First-principles data

crystal & space group & case & functional & E$_m$(V_Co) along the lowest-barrier path [eV] \\
\hline
TaCo$_3$B$_2$ & #166 & ion: Co, by: vacancy, directions: 1 & r²SCAN (on a learned potential's structures, which DFT didn't relax again where its forces were small, with any size correction from that potential's own relaxations) & 1.96 \\